Computed values

freestanding (010)-oriented Hf0.5Zr0.5O2 thin film 6 cation layers thick, cut from the ferroelectric orthorhombic Pca2_1 phase, polar axis c, Hf and Zr in alternate planes, 2×1 cell, bare, doped with 2 N for O and 1 O vacancy per 53 Å² cell, dopants in the second cation layer / PBEsol on r²SCAN+rVV10 geometries (remark: not checked against measurements) / E_sol (NH3 in, H2O out) 2.375 eV per N / change in vacuum-level discontinuity on dopant incorporation (surface near the dopants minus remote surface) -0.29 eV